{"compound": "trigonal VHfTaC3", "space_group": "#164", "system": "uniaxial strain ∥ [0001]: -0.8%", "method": "PET-OMat-S (machine-learned potential)", "energy relative to the unstrained structure [meV atom⁻¹]": 0.942, "uniaxial normal stress (compression negative) [GPa]": -3.349}